First-principles data

We ran r2SCAN+rVV10//rev-vdW-DF2 on the reaction HCOOH* → HCO* + OH* on Ru(10-15) precovered with 2.2 tmm per nm² (1.35 nm² cell, tmm: trimethylenemethane) (remark: the same calculation in rev-vdW-DF2 missed its lab check on clean surfaces' barriers; the layer rearranges into a lower form than its reference; an adsorbed state may be short-lived; the layer has a lower arrangement that the search missed; counts from the reactant's rearranged layer; the search may have missed a lower arrangement of the layer) and found that its activation barrier from the adsorbed reactant is 0.63 eV.